With PBEsol, we obtain for LaScZrPt2 in F222 a θ_D from the mean sound velocity of 204.6 K.
With r2SCAN, we obtain for orthorhombic BaCuGe3 in Fmm2, No. 42 a θ_D from the mean sound velocity of 298.1 K.
With PBEsol, we obtain for orthorhombic BaSrMgZnN in Pmmm, No. 47 a θ_D from the mean sound velocity of 268.4 K.
With PET-OMat-S (machine-learned potential), we obtain for UVMoO6 in Cm a θ_D from the mean sound velocity of 349.2 K.
Calculations on rhombohedral AuAlS2 in R-3m, No. 166 with PBEsol yield a θ_D from the mean sound velocity of 276.9 K.
Calculations on cubic Al3InN4 in Pm-3m, No. 221 with SevenNet-0 (machine-learned potential) yield a θ_D from the mean sound velocity of 664.2 K.
Calculations on orthorhombic ZrNbSb in Pnma, No. 62 with PBEsol yield a θ_D from the mean sound velocity of 348.5 K.
With PBEsol, we obtain for triclinic Zr4Os in P-1, No. 2 a θ_D from the mean sound velocity of 296.6 K.
Calculations on monoclinic Bi2InS4I in C2/m, No. 12 with PBEsol yield a θ_D from the mean sound velocity of 189.1 K.
With PBEsol, we obtain for tetragonal Rb2NiCl5 in I4mm, No. 107 a θ_D from the mean sound velocity of 163.5 K.
Calculations on orthorhombic Sc3RhGaAl2Ge2 in Amm2, No. 38 with r2SCAN yield a θ_D from the mean sound velocity of 489.6 K.
Calculations on monoclinic CdSn5TeS5 in Cm, No. 8 with SevenNet-l3i5 (machine-learned potential) yield a θ_D from the mean sound velocity of 162.4 K.
With PBEsol, we obtain for Mg4NiO5 in C2/m a θ_D from the mean sound velocity of 825.7 K.
With PBEsol, we obtain for LaPtGa2Al in Imm2 a θ_D from the mean sound velocity of 282.1 K.
With r2SCAN, we obtain for YCuHf2N4 in Cmcm a θ_D from the mean sound velocity of 527.5 K.
With PET-MAD-S 1.6 (machine-learned potential), we obtain for Cs2CaI3Cl in Immm a θ_D from the mean sound velocity of 122.2 K.
Calculations on hexagonal SrAuP in P-6m2, No. 187 with PBEsol yield a θ_D from the mean sound velocity of 259.9 K.
Calculations on monoclinic Mg5Pt2 in C2/c, No. 15 with PBEsol yield a θ_D from the mean sound velocity of 235.4 K.
Calculations on TiSiGe in Pm with PET-OMat-S (machine-learned potential) yield a θ_D from the mean sound velocity of 485.3 K.
Calculations on tetragonal Cs2GeBr4ClI in I4mm, No. 107 with r2SCAN yield a θ_D from the mean sound velocity of 121.7 K.
Calculations on Ti2TaBi in P4/mmm with PBEsol yield a θ_D from the mean sound velocity of 314.4 K.
With r2SCAN, we obtain for CsKPdH6 in F-43m a θ_D from the mean sound velocity of 172.6 K.
With PET-OMAD-S (machine-learned potential), we obtain for monoclinic NbW2Pt2Si6 in Cm, No. 8 a θ_D from the mean sound velocity of 364.4 K.
With r2SCAN, we obtain for monoclinic RbCdSbBr2Cl4 in C2, No. 5 a θ_D from the mean sound velocity of 124.0 K.